[optPBE-vdW] SnTe5 [P2/m], (100) surface, 21.9 Å film: DOS near E_F (about ±0.2 eV) = 0.674 states/eV per atom
[r2SCAN+rVV10] AgMo7 [No. 123], neutral Mo-on-Ag antisite, supercell size: 32 atoms: DOS near E_F (about ±0.4 eV) = 0.723 states/eV per atom
[EV93] AsClSe [No. 12], isolated sheet, number of layers: 2: hole conductivity effective mass (directional harmonic mean) = 0.799 m₀
[DFT-LDA] Pd5Sn [No. 65] (remark: doubtful: it includes the strain energy of another functional's geometry): ΔE_f = -0.4 eV/atom
[EV93] (101)-oriented Cu2LaP2 surface [No. 139], thickness t = 11.0 Å: calculated bandgap = 0.0 eV
[DFT (PBEsol)] CdZn4Te5 [Cm], neutral Te interstitial, 30-atom cell: calculated largest spacing between adjacent energy levels near the Fermi level = 0.883 eV, calculated energy gap between occupied and unoccupied states = 0.883 eV
[SevenNet-0 (machine-learned potential)] Ca3Ge8MgO20 [No. 6]: cell volume per atom = 11 Å³/atom
[HSE06 hybrid DFT] C5Ta4V [No. 139], P dopant on a C site (next to 6 Ta), 1 of 25 replaced (remark: doubtful: it includes the strain energy of another functional's geometry): substitutional energy = 2.1 eV